| Crystal | Space group | System | Theory | Remark | Result |
|---|---|---|---|---|---|
| Pt2Al3 | P-3m1, trigonal | freestanding (10-10) thin film (t = 0.44 nm), 4-atomic-layer slab, Al termination on both surfaces, 300 K, current ∥ [1-210] | r2SCAN | not checked against measurements; very sensitive to the Fermi level | ballistic conductance per unit width at E − E_F = -0.2 eV 1.54 G₀/nm; ballistic conductance per unit width at E − E_F = -0.1 eV 0.983 G₀/nm; ballistic conductance per unit width at E − E_F = +0.1 eV 4.06 G₀/nm; ballistic conductance per unit width at E − E_F = +0.2 eV 4.17 G₀/nm |
| MoP | P-6m2, hexagonal | freestanding (11-20) thin film (t = 1.13 nm), 7-atomic-layer slab, ordered H adsorption on the top side at a coverage of 5.6 × 10¹⁴ atoms/cm², conduction along [1-100] at 300 K | RPBE on rescaled r²SCAN geometries | not checked against measurements; functionals differ widely on its moments | ballistic conductance per unit width at E − E_F = -0.2 eV 3.86 G₀/nm; ballistic conductance per unit width at E − E_F = -0.1 eV 3.58 G₀/nm; ballistic conductance per unit width at E − E_F = +0.1 eV 3.70 G₀/nm; ballistic conductance per unit width at E − E_F = +0.2 eV 3.61 G₀/nm |
| Os | P63/mmc, hexagonal | freestanding (0001) thin film (t = 1.08 nm), 5-atomic-layer slab, ordered O adsorption on the top side at a coverage of 7.7 × 10¹⁴ atoms/cm², conduction along [1-100] at 300 K | r2SCAN | not checked against measurements | ballistic conductance normalised to width 16.5 G₀/nm; area-specific ballistic conductance G_bal/A 1.18 ×10¹⁵ S/m²; conductance per unit cross section relative to bulk in the ballistic limit 1.05; conductivity ratio σ/σ_bulk assuming equal, constant relaxation times 0.751; G_bal/G_bal,clean along the same crystal direction 0.759 |
| RuAl | Pm-3m, cubic | freestanding (111) thin film (t = 1.12 nm), thickness 13 atomic layers, two Al-terminated surfaces, plus an ordered top-side O adlayer, areal density 6.5 at./nm², T = 300 K, I ∥ [10-1] | r2SCAN | not checked against measurements | ballistic conductance normalised to width 11.0 G₀/nm; area-specific ballistic conductance G_bal/A 0.759 ×10¹⁵ S/m²; conductance per unit cross section relative to bulk in the ballistic limit 0.557; conductivity ratio σ/σ_bulk assuming equal, constant relaxation times 0.302; G_bal/G_bal,clean along the same crystal direction 1.06 |
| Cu2Al3 | P-3m1, trigonal | freestanding (0001) thin film (t = 2 nm), 20 atomic planes, Al termination top and bottom, bulk-truncated d_12(Al–Cu) = 0.95 Å, 300 K, I ∥ [1-100] | RPBE on rescaled r²SCAN geometries | not checked against measurements; run without spin, though it may be magnetic | ballistic conductance normalised to width 16.2 G₀/nm; area-specific ballistic conductance G_bal/A 0.618 ×10¹⁵ S/m²; conductance per unit cross section relative to bulk in the ballistic limit 0.999; conductivity ratio σ/σ_bulk assuming equal, constant relaxation times 0.871 |
| TiSi2 | Fddd, orthorhombic | freestanding (111) thin film (t = 1.24 nm), axes labelled so that a is shortest and c longest, 20-layer slab, both surfaces Si-terminated, cut plane 0.28 Å above the next Si layer, 4.4 N atoms/nm² in an ordered overlayer on the upper surface, T = 300 K, transport along [10-1] | PBEsol on rescaled r²SCAN geometries | not checked against measurements | ballistic conductance normalised to width 5.52 G₀/nm; area-specific ballistic conductance G_bal/A 0.346 ×10¹⁵ S/m²; conductance per unit cross section relative to bulk in the ballistic limit 0.591; conductivity ratio σ/σ_bulk assuming equal, constant relaxation times 0.279 |
| Ag | Fm-3m, cubic | freestanding (111) thin film (t = 0.71 nm), 3-atomic-layer slab, ordered N adsorption on the top side at a coverage of 6.9 × 10¹⁴ atoms/cm², conduction along [10-1] at 300 K | PBEsol on rescaled r²SCAN geometries | not checked against measurements | ballistic conductance per unit width at E − E_F = -0.2 eV 4.12 G₀/nm; ballistic conductance per unit width at E − E_F = -0.1 eV 4.56 G₀/nm; ballistic conductance per unit width at E − E_F = +0.1 eV 3.60 G₀/nm; ballistic conductance per unit width at E − E_F = +0.2 eV 3.41 G₀/nm |
| OsAl | Pm-3m, cubic | freestanding (111) thin film (t = 3.03 nm), 35-atomic-layer slab, Al termination on both surfaces, 300 K, current ∥ [1-21] | PBEsol + non-self-consistent spin-orbit coupling on rescaled r²SCAN geometries | not checked against measurements | ballistic conductance normalised to width 30.8 G₀/nm; area-specific ballistic conductance G_bal/A 0.788 ×10¹⁵ S/m²; conductance per unit cross section relative to bulk in the ballistic limit 0.632; conductivity ratio σ/σ_bulk assuming equal, constant relaxation times 0.368 |
| Ni | Fm-3m, cubic | freestanding (111) thin film (t = 0.8 nm), 4-atomic-layer film with current flowing along [10-1] at 300 K | r²SCAN on rescaled PBEsol geometries | not checked against measurements | ballistic conductance per unit width at E − E_F = -0.2 eV 15.6 G₀/nm; ballistic conductance per unit width at E − E_F = -0.1 eV 15.7 G₀/nm; ballistic conductance per unit width at E − E_F = +0.1 eV 17.2 G₀/nm; ballistic conductance per unit width at E − E_F = +0.2 eV 17.4 G₀/nm |
| Nb | Im-3m, cubic | freestanding (110) thin film (t = 0.7 nm), 3-atomic-layer slab, ordered F adsorption on the top side at a coverage of 6.4 × 10¹⁴ atoms/cm², conduction along [1-1-1] at 300 K | PBEsol on rescaled r²SCAN geometries | not checked against measurements | ballistic conductance per unit width at E − E_F = -0.2 eV 9.63 G₀/nm; ballistic conductance per unit width at E − E_F = -0.1 eV 9.68 G₀/nm; ballistic conductance per unit width at E − E_F = +0.1 eV 9.95 G₀/nm; ballistic conductance per unit width at E − E_F = +0.2 eV 10.1 G₀/nm |
| OsSi | Pm-3m, cubic | freestanding (110) thin film (t = 1.46 nm), 7-atomic-layer film with current flowing along [001] at 300 K | RPBE on rescaled r²SCAN geometries | not checked against measurements | ballistic conductance normalised to width 11.8 G₀/nm; area-specific ballistic conductance G_bal/A 0.622 ×10¹⁵ S/m²; conductance per unit cross section relative to bulk in the ballistic limit 1.36; conductivity ratio σ/σ_bulk assuming equal, constant relaxation times 0.792 |
| Al3Hf | I4/mmm | free-standing 1.41 nm thick (112) film, D022 structure, 6 atomic layers, 300 K, current along [1-10] | r2SCAN | not checked against measurements | ballistic conductance normalised to width 6.32 G₀/nm; area-specific ballistic conductance G_bal/A 0.348 ×10¹⁵ S/m²; conductance per unit cross section relative to bulk in the ballistic limit 0.747; conductivity ratio σ/σ_bulk assuming equal, constant relaxation times 0.369 |
| TaC | Fm-3m, cubic | freestanding (110) thin film (t = 0.63 nm), 4-atomic-layer film with current flowing along [001] at 300 K | PBEsol on rescaled r²SCAN geometries | not checked against measurements | ballistic conductance normalised to width 5.45 G₀/nm; area-specific ballistic conductance G_bal/A 0.673 ×10¹⁵ S/m²; conductance per unit cross section relative to bulk in the ballistic limit 0.707; conductivity ratio σ/σ_bulk assuming equal, constant relaxation times 0.352 |
| ZrSi2 | Cmcm, orthorhombic | freestanding (010) thin film (t = 4.71 nm), 31 atomic planes, Si termination top and bottom, bulk-truncated d_12(Si–Zr) = 2.14 Å, 300 K, I ∥ [100] | r2SCAN | not checked against measurements | ballistic conductance normalised to width 19.3 G₀/nm; area-specific ballistic conductance G_bal/A 0.318 ×10¹⁵ S/m²; conductance per unit cross section relative to bulk in the ballistic limit 0.959; conductivity ratio σ/σ_bulk assuming equal, constant relaxation times 0.813 |
| NiSi | Pnma | free-standing 1.28 nm thick (100) film, 20 atomic layers, both faces Si-terminated and cut 0.87 Å above the next Ni layer, with 5.4 F atoms/nm² adsorbed in an ordered layer on the top face, 300 K, current along [010] | PBEsol on rescaled r²SCAN geometries | not checked against measurements | ballistic conductance per unit width at E − E_F = -0.2 eV 9.41 G₀/nm; ballistic conductance per unit width at E − E_F = -0.1 eV 9.37 G₀/nm; ballistic conductance per unit width at E − E_F = +0.1 eV 8.31 G₀/nm; ballistic conductance per unit width at E − E_F = +0.2 eV 8.63 G₀/nm |
| TaSi2 | P6222, hexagonal | freestanding (0001) thin film (t = 2.4 nm), 11-atomic-layer film with current flowing along [10-10] at 300 K | RPBE on rescaled r²SCAN geometries | not checked against measurements | ballistic conductance per unit width at E − E_F = -0.2 eV 11.3 G₀/nm; ballistic conductance per unit width at E − E_F = -0.1 eV 12.2 G₀/nm; ballistic conductance per unit width at E − E_F = +0.1 eV 12.3 G₀/nm; ballistic conductance per unit width at E − E_F = +0.2 eV 11.7 G₀/nm |
| PtAl2 | Fm-3m, cubic | freestanding (110) thin film (t = 0.63 nm), 3-atomic-layer film with current flowing along [001] at 300 K | RPBE on rescaled r²SCAN geometries | not checked against measurements | ballistic conductance normalised to width 7.04 G₀/nm; area-specific ballistic conductance G_bal/A 0.861 ×10¹⁵ S/m²; conductance per unit cross section relative to bulk in the ballistic limit 0.958; conductivity ratio σ/σ_bulk assuming equal, constant relaxation times 0.671 |
| Ta2N | P-3m1 | free-standing 1.78 nm thick (10-10) film, 20 atomic layers, both faces Ta-terminated and cut 0.89 Å above the next Ta layer, 300 K, current along [0001] | r2SCAN | not checked against measurements; magnetic here, unlike the bulk, perhaps spuriously; functionals differ widely on its moments | ballistic conductance per unit width at E − E_F = -0.2 eV 14.4 G₀/nm; ballistic conductance per unit width at E − E_F = -0.1 eV 14.5 G₀/nm; ballistic conductance per unit width at E − E_F = +0.1 eV 13.9 G₀/nm; ballistic conductance per unit width at E − E_F = +0.2 eV 15.0 G₀/nm |
| TaN | P-6m2, hexagonal | freestanding (10-10) thin film (t = 3.05 nm), 24-atomic-layer slab, asymmetrically terminated, topmost layer Ta, 300 K, J ∥ [1-210] | PBEsol + non-self-consistent spin-orbit coupling on rescaled r²SCAN geometries | not checked against measurements | ballistic conductance normalised to width 9.48 G₀/nm; area-specific ballistic conductance G_bal/A 0.242 ×10¹⁵ S/m²; conductance per unit cross section relative to bulk in the ballistic limit 12.7; conductivity ratio σ/σ_bulk assuming equal, constant relaxation times 14.3 |
| PtAl | P213, cubic | freestanding (100) thin film (t = 0.73 nm), thickness: 6 atomic layers, both terminations: Al/Pt, cut 0.92 Å above the next Al/Pt layer, top-face adsorbate: Cl (ordered, 4.2 atoms/nm²), T: 300 K, current: in-plane <100> axis of lower conductance | PBEsol on rescaled r²SCAN geometries | not checked against measurements | ballistic conductance normalised to width 3.46 G₀/nm; area-specific ballistic conductance G_bal/A 0.368 ×10¹⁵ S/m²; conductance per unit cross section relative to bulk in the ballistic limit 1.76; conductivity ratio σ/σ_bulk assuming equal, constant relaxation times 1.69; G_bal/G_bal,clean along the same crystal direction 0.752 |
| NbAs | I41md | free-standing 0.68 nm thick (112) film, 6 atomic layers, unlike faces with the top one Nb-terminated, with 3.2 F atoms/nm² adsorbed in an ordered layer on the top face, 300 K, current along [11-1] | r2SCAN | not checked against measurements; magnetic here, unlike the bulk, perhaps spuriously; functionals differ widely on its moments; very sensitive to the Fermi level | ballistic conductance per unit width at E − E_F = -0.2 eV 0.838 G₀/nm; ballistic conductance per unit width at E − E_F = -0.1 eV 0.305 G₀/nm; ballistic conductance per unit width at E − E_F = +0.1 eV 1.66 G₀/nm; ballistic conductance per unit width at E − E_F = +0.2 eV 2.41 G₀/nm |
| VSi2 | P6222, hexagonal | freestanding (0001) thin film (t = 1.48 nm), 7-atomic-layer film with current flowing along [10-10] at 300 K | RPBE on rescaled r²SCAN geometries | not checked against measurements | ballistic conductance per unit width at E − E_F = -0.2 eV 6.43 G₀/nm; ballistic conductance per unit width at E − E_F = -0.1 eV 6.17 G₀/nm; ballistic conductance per unit width at E − E_F = +0.1 eV 6.14 G₀/nm; ballistic conductance per unit width at E − E_F = +0.2 eV 6.06 G₀/nm |
| Ta2Si | I4/mcm | free-standing 1.76 nm thick (101) film, 27 atomic layers, both faces Ta-terminated and cut 0.34 Å above the next Si layer, 300 K, current along [1-1-1] | PBEsol on rescaled r²SCAN geometries | not checked against measurements | ballistic conductance per unit width at E − E_F = -0.2 eV 5.86 G₀/nm; ballistic conductance per unit width at E − E_F = -0.1 eV 5.62 G₀/nm; ballistic conductance per unit width at E − E_F = +0.1 eV 5.67 G₀/nm; ballistic conductance per unit width at E − E_F = +0.2 eV 6.79 G₀/nm |
| Al2Sc | Fd-3m, cubic | freestanding (110) thin film (t = 0.62 nm), 5-atomic-layer slab, Al termination on both surfaces, 300 K, current ∥ [1-10] | PBEsol on rescaled r²SCAN geometries | not checked against measurements; functionals differ widely on its moments | ballistic conductance per unit width at E − E_F = -0.2 eV 4.54 G₀/nm; ballistic conductance per unit width at E − E_F = -0.1 eV 5.15 G₀/nm; ballistic conductance per unit width at E − E_F = +0.1 eV 3.56 G₀/nm; ballistic conductance per unit width at E − E_F = +0.2 eV 3.44 G₀/nm |